First-principles data

According to DFT (PBEsol), AlBiTiScO6 (R3) (remark: doubtful: the cell and its end members may not have kept one structure) has a mixing enthalpy with respect to R3 Sc2BiAlO6 and R3 Ti2BiAlO6 of 14.00 meV/atom.